compound & space group & case & theory & remark & result \\
\hline
monoclinic Ba$_{5}$Sr$_{7}$Sc$_{2}$In$_{2}$Ir$_{4}$O$_{24}$ & P2, monoclinic & - & HSE & - & calculated minimum vertical gap between the valence and conduction bands 3.08 eV; bandgap calculated with spin–orbit coupling (SOC) 2.89 eV \\
cubic Na$_{3}$Al$_{2}$V$_{3}$O$_{12}$ & Ia$\bar{3}$d, cubic & - & GGA-PBEsol & - & total magnetic moment per atom 0.0 μB/atom \\
Ir6ZnAl5 & Cmmm & - & r²SCAN & - & total magnetic moment per atom 0.0 μB/atom \\
rhombohedral CdIn$_{4}$As$_{4}$Se & R3m, rhombohedral & - & r2SCAN+rVV10 & - & calculated VBM–CBM gap 0.1 eV \\
SrInSnBr5 & P21/c & - & r2SCAN+rVV10 & - & volume per atom 31 Å³ per atom \\
rhombohedral In$_{3}$GaO$_{6}$ & R$\bar{3}$, rhombohedral & - & HSE & - & calculated VBM–CBM gap 3.0 eV \\
monoclinic silver trifluoride (AgF$_{3}$) & C2/c, monoclinic & - & the study of doping limits (r2SCAN, against HSE06's band edges) & - & E$_{C}$ − E$_{F}$ at the n-type doping limit -0.65 eV \\
orthorhombic Ba$_{2}$CuO$_{3}$ & Immm, orthorhombic & - & r2SCAN+U & - & incompressibility 91 GPa \\
PbI2 & Ibam & - & HSE06+D3 & - & total magnetic moment per atom 0.0 μB/atom \\
tetragonal BeZn$_{2}$Si$_{3}$As$_{6}$(106) surface & I$\bar{4}$2d, tetragonal & - & r²SCAN & - & surface energy γ 0.9 J m-2 \\
CsBa2LaGe4 & Pmmn & - & r²SCAN & - & calculated VBM–CBM gap 0.0 eV \\
orthorhombic FeTiN$_{2}$ & Pmma, orthorhombic & - & r²SCAN & - & total magnetic moment per atom 0.0 μB/atom \\
triclinic V$_{2}$P$_{4}$S$_{13}$ & P$\bar{1}$, triclinic & - & r2SCAN+rVV10 & - & crystallographic density D$_{x}$ 2.41 g/cm³; decomposition energy ΔE$_{d}$ (compound minus competing phases) -14 meV atom⁻¹; cohesive energy 3.89 eV per atom \\
monoclinic YbMgHf$_{2}$S$_{6}$ & C2/m, monoclinic & - & r²SCAN & - & volume per atom 23 Å³ per atom \\
rhombohedral Ba$_{3}$Cd$_{2}$As$_{2}$S$_{2}$ & R$\bar{3}$m, rhombohedral & - & r2SCAN+rVV10 & - & crystallographic density D$_{x}$ 5.30 g/cm³; decomposition energy ΔE$_{d}$ (compound minus competing phases) 1 meV atom⁻¹; cohesive energy 3.93 eV per atom \\
triclinic Sm$_{2}$MnRhO$_{6}$ & P$\bar{1}$, triclinic & - & r2SCAN+U & 4f moments left out & maximum on-site magnetic moment 3.33 μB; μ$_{0M}$ 0.00 T; FM stabilisation energy against the most favourable competing order -6.3 meV per magnetic atom \\
Chevrel-phase MgMo$_{3}$Se$_{4}$ & P$\bar{1}$, triclinic & - & r²SCAN & - & E$_{f}$ -0.8 eV per atom \\
rhombohedral Ca$_{2}$AlTaO$_{6}$ & R3, rhombohedral & - & r²SCAN & - & crystallographic density D$_{x}$ 5.27 g/cm³; decomposition energy ΔE$_{d}$ (compound minus competing phases) 87 meV atom⁻¹; cohesive energy 6.55 eV per atom \\
monoclinic K$_{4}$CuAgBi$_{2}$ & C2/m, monoclinic & neutral Ag vacancy (V$_{Ag}$), Ag-rich conditions & r2SCAN+rVV10 & - & energy of formation 0.7 eV \\
orthorhombic Cr$_{2}$VMo$_{2}$O$_{12}$ & Pbcn, orthorhombic & - & r²SCAN & - & shear modulus 39 GPa; modulus of elasticity 89 GPa \\
HfTiIr2Pt4 & I4/mmm & - & GGA-PBEsol & - & calculated VBM–CBM gap 0.0 eV \\
Ti18Al5Sn7N9 & Cm & - & GGA-PBEsol & - & E$_{f}$ -1.1 eV per atom \\
monoclinic PdGeSb(001) surface & P2$_{1}$/c, monoclinic & sites: 2 & the study of adsorption in the RPA (on RPBE's orbitals and structures) & - & RPA energy of H at the top site relative to its most stable non-top site 0.00 eV \\
Zr3W2C4 & P-3m1 & - & r²SCAN & - & incompressibility 266 GPa \\
VRh3 & Pm-3m & (111) surface & r²SCAN & - & work function Φ 5.0 eV \\
orthorhombic Zr$_{3}$Ta$_{2}$Ga$_{3}$C(011) surface & Cmcm, orthorhombic & - & r²SCAN & - & surface energy γ 1.8 J m-2 \\
cubic Ru$_{2}$HfSi & Fm$\bar{3}$m, cubic & - & r2SCANh & - & calculated VBM–CBM gap 0.8 eV \\
monoclinic Ta$_{20}$Si$_{13}$ & C2/c, monoclinic & - & r²SCAN & - & crystallographic density D$_{x}$ 12.75 g/cm³; decomposition energy ΔE$_{d}$ (compound minus competing phases) 35 meV atom⁻¹; cohesive energy 7.28 eV per atom; density of states at the Fermi energy 0.39 per eV per atom \\
tetragonal NiCu$_{12}$Ga$_{3}$ & P4/mmm, tetragonal & - & r²SCAN & - & shear modulus 53 GPa; modulus of elasticity 142 GPa \\
Ti5V7O28 & R3 & - & r2SCAN+U & - & shear modulus 32 GPa; modulus of elasticity 83 GPa \\
orthorhombic Ca$_{2}$Sc$_{2}$O$_{5}$ & Pnma, orthorhombic & N-for-O substitution (N$_{O}$) & the study of a defect (r2SCAN, against HSE06's band edges) & - & ΔE$_{f}$ of the defect at midgap under optimal growth conditions for its formation 1.62 eV \\
trigonal Ba$_{2}$SrNiNb$_{2}$O$_{9}$ & P$\bar{3}$m1, trigonal & - & r²SCAN & - & incompressibility 153 GPa \\